α-cristobalite SiO2(101) at a surface fluorine coverage of 4.9 nm⁻², C atom (bonded to 3 H and N; one of 8 alike) of intact adsorbed Zr(NMe2)4, adsorbate coverage of 0.61 per nm²
functional: HSE06 ΔSCF on r²SCAN+rVV10 geometries
remark: not checked against measurements; at best metastable, as a reacted form is lower
shift in C 1s binding energy from C bonded to 3 H and N in gas-phase Zr(NMe2)4 (mean over 8 atoms): 0.51 eV